Simulation summary

- As2SSe2 (R-3m): rev-vdW-DF2 elastic constant C13 21.68 GPa, elastic constant C33 41.52 GPa, elastic constant C44 20.42 GPa, Poisson's ratio (Hill average) 0.228
- Sc2NbZn (P4/mmm): DFT-PBEsol elastic constant C13 79.51 GPa, elastic constant C33 128.8 GPa, elastic constant C44 64.55 GPa, Poisson's ratio (Hill average) 0.295, longitudinal speed of sound in a polycrystal 5.252 km/s, transverse speed of sound in a polycrystal 2.832 km/s
- V2Fe3Al (P4/mmm): DFT-r2SCAN elastic constant C13 128.8 GPa, elastic constant C33 290.5 GPa, elastic constant C44 128.5 GPa, largest spin moment on one atom 1.850 μB, Poisson's ratio (Hill average) 0.245, longitudinal speed of sound in a polycrystal 7.135 km/s
- Al2BP2As (I-4m2): DFT-PBEsol elastic constant C13 68.53 GPa, elastic constant C33 184.3 GPa, elastic constant C44 59.59 GPa, Poisson's ratio (Hill average) 0.270, Vickers hardness (empirical estimate) 8.013 GPa, longitudinal speed of sound in a polycrystal 7.368 km/s
- BaSc2Ni9 (R-3m): DFT-PBEsol elastic constant C13 98.02 GPa, elastic constant C33 245.6 GPa, elastic constant C44 53.13 GPa, largest spin moment on one atom 0.044 μB, Poisson's ratio (Hill average) 0.336
- Ca2LaCu (P4mm): DFT-PBEsol elastic constant C13 18.68 GPa, elastic constant C33 36.68 GPa, elastic constant C44 16.95 GPa, Poisson's ratio (Hill average) 0.263, longitudinal speed of sound in a polycrystal 3.528 km/s, transverse speed of sound in a polycrystal 2.001 km/s
- MoRh2Zn (P4/mmm): DFT (LDA) elastic constant C13 205.5 GPa, elastic constant C33 327.1 GPa, elastic constant C44 161.7 GPa, Poisson's ratio (Hill average) 0.292, longitudinal speed of sound in a polycrystal 6.146 km/s, transverse speed of sound in a polycrystal 3.329 km/s
- Rh2CoAl3 (P4/mmm): DFT-r2SCAN elastic constant C13 130.4 GPa, elastic constant C33 349.2 GPa, elastic constant C44 131.7 GPa, largest spin moment on one atom 0.681 μB, Poisson's ratio (Hill average) 0.251, longitudinal speed of sound in a polycrystal 6.940 km/s
- PbVAsO6 (P312): DFT-PBEsol elastic constant C13 61.02 GPa, elastic constant C33 116.7 GPa, elastic constant C44 42.82 GPa, Poisson's ratio (Hill average) 0.320, longitudinal speed of sound in a polycrystal 5.238 km/s, transverse speed of sound in a polycrystal 2.694 km/s
- Ti2CoGa (P4/mmm): DFT-PBEsol elastic constant C13 125.2 GPa, elastic constant C33 193.5 GPa, elastic constant C44 51.49 GPa, Poisson's ratio (Hill average) 0.345, longitudinal speed of sound in a polycrystal 5.739 km/s, transverse speed of sound in a polycrystal 2.795 km/s
- Ni4Cu3 (I4/mmm): DFT-PBEsol elastic constant C13 170.1 GPa, elastic constant C33 256.4 GPa, elastic constant C44 119.9 GPa, largest spin moment on one atom 0.466 μB, Poisson's ratio (Hill average) 0.321, longitudinal speed of sound in a polycrystal 5.745 km/s
- CdSnO3 (R3c): DFT-PBEsol elastic constant C13 109.6 GPa, elastic constant C33 197.6 GPa, elastic constant C44 72.16 GPa, Poisson's ratio (Hill average) 0.308, longitudinal speed of sound in a polycrystal 5.901 km/s, transverse speed of sound in a polycrystal 3.108 km/s; vs experimental value: CdSnO3 (perovskite structure, Pnma): longitudinal speed of sound = 6.33 km/s (polycrystal), transverse speed of sound = 3.38 km/s (polycrystal)
- TaCuZn2 (P4/mmm): DFT-PBEsol elastic constant C13 128.4 GPa, elastic constant C33 179.6 GPa, elastic constant C44 114.2 GPa, Poisson's ratio (Hill average) 0.307, longitudinal speed of sound in a polycrystal 4.690 km/s, transverse speed of sound in a polycrystal 2.477 km/s
- RhPdGa (I4mm): DFT-PBEsol elastic constant C13 175.1 GPa, elastic constant C33 259.4 GPa, elastic constant C44 97.15 GPa, Poisson's ratio (Hill average) 0.339, longitudinal speed of sound in a polycrystal 5.177 km/s, transverse speed of sound in a polycrystal 2.558 km/s
- RbLi2AcBi2 (P-3m1): DFT-PBEsol elastic constant C13 13.33 GPa, elastic constant C33 29.17 GPa, elastic constant C44 14.61 GPa, Poisson's ratio (Hill average) 0.192, longitudinal speed of sound in a polycrystal 2.715 km/s, transverse speed of sound in a polycrystal 1.676 km/s
- Zr5FeZn4 (P4/mmm): DFT-PBEsol elastic constant C13 104.0 GPa, elastic constant C33 155.0 GPa, elastic constant C44 32.13 GPa, largest spin moment on one atom 0.963 μB, Poisson's ratio (Hill average) 0.364, longitudinal speed of sound in a polycrystal 4.835 km/s
- Sc2NiAl (P4/mmm): DFT-PBEsol elastic constant C13 82.29 GPa, elastic constant C33 102.7 GPa, elastic constant C44 63.43 GPa, Poisson's ratio (Hill average) 0.303, longitudinal speed of sound in a polycrystal 5.976 km/s, transverse speed of sound in a polycrystal 3.179 km/s
- Fe2Co2PtNi (P-3m1): DFT-PBEsol elastic constant C13 111.5 GPa, elastic constant C33 479.1 GPa, elastic constant C44 49.94 GPa, largest spin moment on one atom 2.742 μB, Poisson's ratio (Hill average) 0.344, longitudinal speed of sound in a polycrystal 5.410 km/s
- Co4Ni5 (I4/mmm): DFT-PBEsol elastic constant C13 190.9 GPa, elastic constant C33 324.7 GPa, elastic constant C44 171.3 GPa, largest spin moment on one atom 1.672 μB, Poisson's ratio (Hill average) 0.285, longitudinal speed of sound in a polycrystal 6.481 km/s
- MnHfAs2 (P-3m1): DFT-r2SCAN elastic constant C13 54.04 GPa, elastic constant C33 149.4 GPa, elastic constant C44 74.89 GPa, largest spin moment on one atom 4.126 μB, Poisson's ratio (Hill average) 0.220
- Nb2CSb (R-3m): DFT-PBEsol elastic constant C13 144.8 GPa, elastic constant C33 259.4 GPa, elastic constant C44 38.73 GPa, Poisson's ratio (Hill average) 0.369, longitudinal speed of sound in a polycrystal 5.410 km/s, transverse speed of sound in a polycrystal 2.464 km/s
- SrGeN2 (I-42d): DFT-PBEsol elastic constant C13 83.48 GPa, elastic constant C33 113.6 GPa, elastic constant C44 72.18 GPa, Poisson's ratio (Hill average) 0.290, longitudinal speed of sound in a polycrystal 5.941 km/s, transverse speed of sound in a polycrystal 3.230 km/s
- HfAuAl (P-6m2): DFT-PBEsol elastic constant C13 100.4 GPa, elastic constant C33 193.8 GPa, elastic constant C44 76.86 GPa, Poisson's ratio (Hill average) 0.287, longitudinal speed of sound in a polycrystal 4.409 km/s, transverse speed of sound in a polycrystal 2.409 km/s
- Pb4CdTe5 (C2/m): DFT-PBEsol (remark: doubtful: it relaxed to a cell whose proportions differ from the given one's by over 8%) elastic constant C13 37.18 GPa, elastic constant C33 64.67 GPa, elastic constant C44 25.87 GPa, Poisson's ratio (Hill average) 0.315, longitudinal speed of sound in a polycrystal 2.989 km/s, transverse speed of sound in a polycrystal 1.553 km/s